Computed values

r2SCAN+D3(BJ) run on Ga8Te3SeS4 [P1], neutral Te interstitial, 32-atom cell finished: largest shift of a host atom = 0.642 Å
DFT-PBEsol run on Sc4Ga3Si [Pmm2], Ge substituting for Si, 1 in 4 finished: substitution energy = -0.11 eV
DFT-HSE06 run on VMoAs4(0 1 0) slab [Cm], 4.9 Å film finished: density of states within about 0.2 eV of the Fermi level = 0.380 states/eV per atom
mBJ run on BaHfSn2O7 [C2] finished: mean electron mass = 0.54 electron masses
DFT-r2SCAN run on LaCN2F [Cmcm] finished: theoretical band gap = 3.12 eV
PET-OMAD-S (machine-learned potential) run on Ag5Sn [C2/m] finished: shear modulus (Hill average) = 20.63 GPa, Young's modulus (Hill average) = 57.68 GPa, Poisson's ratio (Hill average) = 0.398, longitudinal speed of sound in a polycrystal = 3.433 km/s, transverse speed of sound in a polycrystal = 1.414 km/s, elastic Debye temperature = 183.0 K
DFT-PBEsol run on Sc4ZrZn [P4/mmm], Ag_Zn defect, 1 in 4 finished: substitution energy = 0.31 eV
r2SCAN+rVV10 run on Ga8N7P [Cm], neutral V_N defect (site 4 of 5), 32-atom cell finished: theoretical widest gap near the Fermi level = 0.788 eV, theoretical gap between filled and empty levels = 0.000 eV